Relaxed structures from a DFT study of Cu on Si's site at the C core of the 90° Shockley partial in SiC (F-43m)

They can include metastable forms and reference structures, such as a clean host or a free molecule. Learned potentials proposed many of the starting structures, and made any amorphous part.

The defect in the perfect supercell (C288CuSi287, net moment 3 μB), relaxed in r2SCAN:
576
Lattice="16.0065 -15.0911 0 16.0065 15.0911 0 0 0 12.3218" pbc="T T T"
C 16.007 -13.204 0
Si 17.785 -12.576 0
C 12.45 -10.689 0
C 17.785 -10.69 0
Si 14.228 -10.06 0
Si 19.563 -10.062 0
C 8.893 -8.174 0
C 14.228 -8.174 0
C 19.562 -8.175 0
Si 10.671 -7.546 0
Si 16.006 -7.546 0
Si 21.341 -7.546 0
C 10.671 -5.659 0
C 16.005 -5.66 0
C 21.33 -5.66 0.005
Si 7.115 -5.03 0
Si 12.449 -5.031 0
Si 17.783 -5.03 0
Si 23.116 -5.026 0.009
C 7.115 -3.144 0
C 12.45 -3.145 0
C 17.785 -3.144 0
C 23.117 -3.142 0.003
C 28.461 -3.142 0.001
Si 3.558 -2.515 0
Si 8.893 -2.516 0
Si 14.228 -2.516 0
Si 19.563 -2.515 0
Si 24.893 -2.513 0.009
C 3.558 -0.629 0
C 8.893 -0.63 0
C 14.228 -0.63 0
C 19.563 -0.629 0
C 24.895 -0.618 0.005
C 30.237 -0.628 0
Si 0.002 0.001 0
Si 5.336 -0.001 0
Si 10.671 -0.001 0
Si 16.007 0 0
Si 21.342 0 0
Si 26.678 0.001 0
C 5.336 1.885 0
C 10.671 1.885 0
C 16.007 1.886 0
C 21.342 1.887 0
C 26.678 1.888 0
Si 7.114 2.513 0
Si 12.45 2.513 0
Si 17.785 2.515 0
Si 23.12 2.517 0
Si 28.456 2.516 0
C 7.114 4.399 0
C 12.451 4.398 0
C 17.785 4.401 0
C 23.12 4.403 0
Si 8.893 5.027 0.001
Si 14.228 5.03 0
Si 19.564 5.031 0
Si 24.899 5.031 0
C 8.892 6.912 0.001
C 14.229 6.916 0
C 19.564 6.917 0
Si 16.007 7.546 0
Si 21.342 7.546 0
C 16.01 9.432 0
C 21.343 9.432 0
Si 17.788 10.061 0
C 17.787 11.947 0
Si 14.232 12.577 0.001
C 10.728 9.392 0.095
Si 15.117 -12.576 1.54
C 15.117 -10.69 1.54
C 20.453 -10.69 1.54
Si 11.56 -10.06 1.54
Si 16.895 -10.061 1.54
C 11.56 -8.174 1.54
C 16.895 -8.175 1.54
C 22.232 -8.174 1.54
Si 8.003 -7.545 1.54
Si 13.338 -7.546 1.54
Si 18.673 -7.546 1.54
C 8.004 -5.659 1.54
C 13.338 -5.66 1.54
C 18.67 -5.659 1.542
C 24.007 -5.659 1.543
Si 9.782 -5.031 1.54
Si 15.116 -5.031 1.54
Si 20.447 -5.029 1.544
Si 25.782 -5.026 1.546
C 4.447 -3.144 1.54
C 9.782 -3.144 1.54
C 15.117 -3.145 1.54
C 20.45 -3.143 1.542
C 25.787 -3.142 1.543
Si 6.226 -2.515 1.54
Si 11.56 -2.516 1.54
Si 16.895 -2.515 1.54
Si 22.228 -2.513 1.542
Si 27.567 -2.516 1.54
C 0.891 -0.628 1.54
C 6.225 -0.629 1.54
C 11.561 -0.63 1.54
C 16.896 -0.629 1.54
C 22.229 -0.627 1.542
C 27.567 -0.629 1.54
Si 2.669 0 1.54
Si 8.004 -0.001 1.54
Si 13.339 -0.001 1.54
Si 18.674 0 1.54
Si 24.007 0.005 1.544
Si 29.346 0 1.54
C 2.668 1.887 1.54
C 8.004 1.885 1.54
C 13.339 1.885 1.54
C 18.674 1.886 1.54
C 24.008 1.891 1.542
C 29.345 1.886 1.54
Si 4.447 2.515 1.54
Si 9.782 2.513 1.54
Si 15.118 2.514 1.54
Si 20.452 2.516 1.54
Si 25.788 2.516 1.54
C 9.782 4.399 1.541
C 15.118 4.401 1.54
C 20.453 4.402 1.54
C 25.788 4.403 1.54
Si 6.225 5.03 1.54
Si 11.562 5.023 1.542
Si 16.896 5.03 1.54
Si 22.231 5.031 1.54
C 11.565 6.906 1.546
C 16.897 6.917 1.54
C 22.231 6.917 1.54
Si 8.004 7.546 1.539
Si 13.34 7.545 1.541
Si 18.675 7.546 1.54
C 13.35 9.431 1.546
C 18.676 9.432 1.54
Si 15.125 10.062 1.542
Si 20.454 10.061 1.54
C 15.12 11.948 1.541
Si 16.898 12.577 1.54
C 16.007 -13.205 3.08
Si 17.785 -12.576 3.08
C 12.449 -10.69 3.08
C 17.785 -10.69 3.08
Si 14.228 -10.061 3.08
Si 19.564 -10.061 3.08
C 8.892 -8.174 3.08
C 14.227 -8.175 3.08
C 19.563 -8.174 3.08
Si 10.671 -7.546 3.08
Si 16.006 -7.546 3.081
Si 21.342 -7.545 3.08
C 10.671 -5.659 3.08
C 16.005 -5.66 3.081
C 21.34 -5.659 3.081
Si 7.115 -5.03 3.08
Si 12.449 -5.031 3.08
Si 17.782 -5.03 3.081
Si 23.118 -5.03 3.082
C 7.115 -3.144 3.08
C 12.45 -3.145 3.08
C 17.784 -3.144 3.081
C 23.119 -3.143 3.081
C 28.456 -3.144 3.08
Si 3.558 -2.515 3.08
Si 8.893 -2.516 3.08
Si 14.228 -2.516 3.08
Si 19.561 -2.514 3.081
Si 24.897 -2.513 3.082
C 3.558 -0.629 3.08
C 8.893 -0.63 3.08
C 14.228 -0.63 3.08
C 19.562 -0.628 3.081
C 24.898 -0.627 3.081
C 30.235 -0.629 3.08
Si 0 0 3.08
Si 5.336 0 3.08
Si 10.671 -0.001 3.08
Si 16.006 0 3.08
Si 21.34 0.002 3.081
Si 26.677 0 3.08
C 5.336 1.886 3.08
C 10.672 1.885 3.081
C 16.007 1.886 3.08
C 21.341 1.888 3.081
C 26.677 1.887 3.08
Si 7.114 2.515 3.08
Si 12.451 2.512 3.081
Si 17.785 2.515 3.08
Si 23.119 2.518 3.081
Si 28.456 2.515 3.08
C 7.114 4.401 3.08
C 12.452 4.397 3.082
C 17.785 4.401 3.08
C 23.12 4.404 3.081
Si 8.893 5.03 3.08
Si 14.229 5.029 3.081
Si 19.564 5.031 3.08
Si 24.899 5.031 3.08
C 8.893 6.917 3.08
C 14.23 6.915 3.081
C 19.564 6.917 3.08
Si 10.672 7.545 3.08
Si 16.008 7.545 3.081
Si 21.342 7.546 3.08
C 10.672 9.431 3.089
C 16.011 9.432 3.082
C 21.343 9.432 3.08
Si 12.451 10.06 3.08
Si 17.788 10.061 3.081
C 17.787 11.947 3.081
Si 14.229 12.576 3.08
Si 15.117 -12.576 4.621
C 15.117 -10.69 4.621
C 20.453 -10.69 4.621
Si 11.56 -10.061 4.621
Si 16.896 -10.061 4.621
C 11.56 -8.175 4.621
C 16.895 -8.175 4.621
C 22.231 -8.174 4.621
Si 8.003 -7.545 4.621
Si 13.338 -7.546 4.621
Si 18.674 -7.546 4.621
C 8.004 -5.659 4.621
C 13.338 -5.66 4.621
C 18.672 -5.659 4.621
C 24.008 -5.658 4.621
Si 9.782 -5.031 4.621
Si 15.116 -5.031 4.621
Si 20.45 -5.03 4.621
Si 25.785 -5.028 4.621
C 4.448 -3.144 4.621
C 9.782 -3.145 4.621
C 15.116 -3.145 4.621
C 20.451 -3.143 4.621
C 25.787 -3.142 4.621
Si 6.226 -2.515 4.621
Si 11.56 -2.516 4.621
Si 16.894 -2.515 4.621
Si 22.229 -2.514 4.62
Si 27.567 -2.515 4.621
C 0.89 -0.629 4.621
C 6.226 -0.629 4.621
C 11.561 -0.63 4.621
C 16.895 -0.629 4.621
C 22.23 -0.628 4.62
C 27.567 -0.629 4.621
Si 2.668 0 4.621
Si 8.004 0 4.621
Si 13.339 -0.002 4.621
Si 18.673 0.001 4.621
Si 24.008 0.002 4.621
Si 29.345 0 4.621
C 2.668 1.886 4.621
C 8.004 1.886 4.621
C 13.34 1.883 4.621
C 18.674 1.887 4.621
C 24.009 1.888 4.621
C 29.345 1.886 4.621
Si 4.447 2.515 4.621
Si 9.782 2.514 4.621
Si 15.118 2.514 4.621
Si 20.452 2.516 4.621
Si 25.788 2.516 4.621
C 9.783 4.401 4.621
C 15.118 4.4 4.621
C 20.453 4.403 4.621
C 25.788 4.402 4.621
Si 6.225 5.03 4.621
Si 11.562 5.028 4.621
Si 16.897 5.03 4.621
Si 22.231 5.032 4.621
C 11.562 6.915 4.621
C 16.898 6.916 4.621
C 22.231 6.918 4.621
Si 8.004 7.546 4.621
Si 13.34 7.545 4.621
Si 18.676 7.546 4.621
C 13.341 9.431 4.621
C 18.677 9.432 4.621
Si 15.12 10.06 4.621
Si 20.455 10.061 4.621
C 15.118 11.947 4.621
Si 16.897 12.576 4.621
C 16.007 -13.205 6.161
Si 17.785 -12.576 6.161
C 12.449 -10.69 6.161
C 17.785 -10.69 6.161
Si 14.228 -10.061 6.161
Si 19.564 -10.061 6.161
C 8.892 -8.174 6.161
C 14.227 -8.175 6.161
C 19.563 -8.174 6.161
Si 10.671 -7.546 6.161
Si 16.006 -7.546 6.161
Si 21.342 -7.545 6.161
C 10.671 -5.659 6.161
C 16.005 -5.66 6.16
C 21.34 -5.659 6.16
Si 7.115 -5.03 6.161
Si 12.449 -5.031 6.161
Si 17.782 -5.03 6.16
Si 23.118 -5.03 6.159
C 7.115 -3.144 6.161
C 12.45 -3.145 6.161
C 17.784 -3.144 6.16
C 23.119 -3.143 6.16
C 28.456 -3.144 6.161
Si 3.558 -2.515 6.161
Si 8.893 -2.516 6.161
Si 14.228 -2.516 6.161
Si 19.561 -2.514 6.16
Si 24.897 -2.513 6.159
C 3.558 -0.629 6.161
C 8.893 -0.63 6.161
C 14.228 -0.63 6.161
C 19.562 -0.628 6.16
C 24.898 -0.627 6.16
C 30.235 -0.629 6.161
Si 0 0 6.161
Si 5.336 0 6.161
Si 10.671 -0.001 6.161
Si 16.006 0 6.161
Si 21.34 0.002 6.16
Si 26.677 0 6.161
C 5.336 1.886 6.161
C 10.672 1.885 6.16
C 16.007 1.886 6.161
C 21.341 1.888 6.16
C 26.677 1.887 6.161
Si 7.114 2.515 6.161
Si 12.451 2.512 6.16
Si 17.785 2.515 6.161
Si 23.119 2.518 6.16
Si 28.456 2.515 6.161
C 7.114 4.401 6.161
C 12.452 4.397 6.159
C 17.785 4.401 6.161
C 23.12 4.403 6.16
Si 8.893 5.03 6.161
Si 14.229 5.029 6.16
Si 19.564 5.031 6.161
Si 24.899 5.031 6.161
C 8.893 6.917 6.161
C 14.23 6.915 6.16
C 19.564 6.917 6.161
Si 10.672 7.545 6.161
Si 16.008 7.545 6.16
Si 21.342 7.546 6.161
C 10.672 9.431 6.152
C 16.011 9.432 6.159
C 21.343 9.432 6.161
Si 12.451 10.06 6.161
Si 17.788 10.061 6.16
C 17.787 11.947 6.16
Si 14.229 12.576 6.161
Si 15.117 -12.576 7.701
C 15.117 -10.69 7.701
C 20.453 -10.69 7.701
Si 11.56 -10.06 7.701
Si 16.895 -10.061 7.701
C 11.56 -8.174 7.701
C 16.895 -8.175 7.701
C 22.232 -8.174 7.701
Si 8.003 -7.545 7.701
Si 13.338 -7.546 7.701
Si 18.673 -7.546 7.701
C 8.004 -5.659 7.701
C 13.338 -5.66 7.701
C 18.67 -5.659 7.699
C 24.007 -5.659 7.698
Si 9.782 -5.031 7.701
Si 15.116 -5.031 7.701
Si 20.447 -5.029 7.697
Si 25.782 -5.026 7.696
C 4.447 -3.144 7.701
C 9.782 -3.145 7.701
C 15.117 -3.145 7.701
C 20.45 -3.143 7.699
C 25.787 -3.142 7.698
Si 6.226 -2.515 7.701
Si 11.56 -2.516 7.701
Si 16.895 -2.515 7.701
Si 22.228 -2.513 7.699
Si 27.567 -2.516 7.702
C 0.891 -0.628 7.701
C 6.225 -0.629 7.701
C 11.561 -0.63 7.701
C 16.896 -0.629 7.701
C 22.229 -0.627 7.699
C 27.567 -0.629 7.701
Si 2.669 0 7.701
Si 8.004 -0.001 7.701
Si 13.339 -0.001 7.701
Si 18.674 0 7.701
Si 24.007 0.005 7.697
Si 29.346 0 7.701
C 2.668 1.887 7.701
C 8.004 1.885 7.701
C 13.339 1.885 7.701
C 18.674 1.886 7.701
C 24.008 1.891 7.699
C 29.345 1.886 7.701
Si 4.447 2.515 7.701
Si 9.782 2.513 7.701
Si 15.118 2.514 7.701
Si 20.452 2.516 7.701
Si 25.788 2.516 7.701
C 9.782 4.399 7.7
C 15.118 4.401 7.701
C 20.453 4.402 7.701
C 25.788 4.403 7.701
Si 6.225 5.03 7.701
Si 11.562 5.023 7.699
Si 16.896 5.03 7.701
Si 22.231 5.031 7.701
C 11.565 6.906 7.695
C 16.897 6.917 7.701
C 22.231 6.917 7.701
Si 8.004 7.546 7.702
Si 13.34 7.545 7.701
Si 18.675 7.546 7.701
C 13.35 9.431 7.695
C 18.676 9.432 7.701
Si 15.125 10.062 7.699
Si 20.454 10.061 7.701
C 15.12 11.948 7.7
Si 16.898 12.577 7.701
C 10.727 9.392 9.146
C 16.007 -13.204 9.241
Si 17.785 -12.576 9.241
C 12.45 -10.689 9.241
C 17.785 -10.69 9.241
Si 14.228 -10.06 9.241
Si 19.563 -10.062 9.241
C 8.893 -8.174 9.241
C 14.228 -8.174 9.241
C 19.562 -8.175 9.241
Si 10.671 -7.546 9.241
Si 16.006 -7.546 9.241
Si 21.341 -7.546 9.241
C 10.671 -5.659 9.241
C 16.005 -5.66 9.241
C 21.33 -5.66 9.236
Si 7.115 -5.03 9.241
Si 12.449 -5.031 9.241
Si 17.783 -5.03 9.241
Si 23.116 -5.026 9.232
C 7.115 -3.144 9.241
C 12.45 -3.145 9.241
C 17.785 -3.144 9.241
C 23.117 -3.141 9.238
C 28.461 -3.142 9.24
Si 3.558 -2.515 9.241
Si 8.893 -2.516 9.241
Si 14.228 -2.516 9.241
Si 19.563 -2.515 9.241
Si 24.893 -2.513 9.232
C 3.558 -0.629 9.241
C 8.893 -0.63 9.241
C 14.228 -0.63 9.241
C 19.563 -0.629 9.241
C 24.895 -0.617 9.236
C 30.237 -0.628 9.241
Si 0.002 0.001 9.241
Si 5.336 -0.001 9.241
Si 10.671 -0.001 9.241
Si 16.007 0 9.241
Si 21.342 0 9.241
Si 26.678 0.001 9.241
C 5.336 1.885 9.241
C 10.671 1.885 9.241
C 16.007 1.886 9.241
C 21.342 1.887 9.241
C 26.678 1.888 9.241
Si 7.114 2.513 9.241
Si 12.45 2.513 9.241
Si 17.785 2.515 9.241
Si 23.12 2.517 9.241
Si 28.456 2.516 9.241
C 7.114 4.399 9.241
C 12.451 4.398 9.241
C 17.785 4.401 9.241
C 23.12 4.403 9.241
Si 8.893 5.027 9.241
Si 14.228 5.03 9.241
Si 19.564 5.031 9.241
Si 24.899 5.031 9.241
C 8.892 6.912 9.24
C 14.229 6.916 9.242
C 19.564 6.917 9.241
Si 10.671 7.534 9.243
Si 16.007 7.546 9.241
Si 21.342 7.546 9.241
C 16.01 9.432 9.241
C 21.343 9.432 9.241
Si 12.46 10.065 9.243
Si 17.788 10.061 9.241
C 17.787 11.947 9.241
Si 14.232 12.577 9.241
Si 15.119 -12.574 10.781
C 15.118 -10.688 10.781
C 20.45 -10.693 10.781
Si 11.56 -10.06 10.781
Si 16.896 -10.06 10.781
C 11.56 -8.174 10.781
C 16.895 -8.174 10.781
C 22.223 -8.184 10.781
Si 8.003 -7.545 10.781
Si 13.339 -7.546 10.781
Si 18.674 -7.546 10.781
C 8.004 -5.659 10.781
C 13.338 -5.66 10.781
C 18.672 -5.659 10.781
C 23.898 -5.699 10.781
Si 9.782 -5.031 10.781
Si 15.117 -5.031 10.781
Si 20.451 -5.03 10.781
Cu 25.789 -5.031 10.782
C 4.447 -3.144 10.781
C 9.782 -3.145 10.781
C 15.117 -3.145 10.781
C 20.453 -3.144 10.781
C 25.788 -3.025 10.781
Si 6.226 -2.515 10.781
Si 11.56 -2.516 10.781
Si 16.895 -2.515 10.781
Si 22.231 -2.515 10.781
Si 27.578 -2.513 10.782
C 0.89 -0.629 10.781
C 6.225 -0.629 10.781
C 11.561 -0.63 10.781
C 16.896 -0.629 10.781
C 22.231 -0.629 10.781
C 27.573 -0.618 10.781
Si 2.668 0 10.781
Si 8.004 -0.001 10.781
Si 13.339 -0.001 10.781
Si 18.674 0 10.781
Si 24.009 0.002 10.781
Si 29.351 0.004 10.781
C 2.667 1.885 10.781
C 8.003 1.885 10.781
C 13.339 1.885 10.781
C 18.674 1.886 10.781
C 24.009 1.889 10.781
C 29.348 1.89 10.781
Si 4.446 2.513 10.781
Si 9.782 2.513 10.781
Si 15.117 2.515 10.781
Si 20.453 2.515 10.781
Si 25.788 2.516 10.781
C 9.782 4.399 10.781
C 15.118 4.401 10.781
C 20.453 4.402 10.781
C 25.788 4.402 10.781
Si 6.223 5.024 10.781
Si 11.562 5.026 10.781
Si 16.896 5.03 10.781
Si 22.231 5.031 10.781
C 11.562 6.911 10.781
C 16.896 6.917 10.781
C 22.231 6.917 10.781
Si 8.005 7.535 10.781
Si 13.339 7.545 10.781
Si 18.675 7.546 10.781
C 13.345 9.432 10.782
C 18.676 9.432 10.781
Si 15.122 10.061 10.781
Si 20.454 10.061 10.781
C 15.12 11.948 10.781
Si 16.898 12.576 10.781
Si 10.671 7.534 12.32
Si 12.46 10.065 12.32
